Mg2CdZnO4 in P3m1 (P3m1 order with 30% unlike pairs) was studied in LDA (remark: doubtful: it includes the strain energy of another functional's geometry), where its configurational energy relative to the ordered P3m1 structure containing 40% unlike pairs equals 1.431 meV atom⁻¹.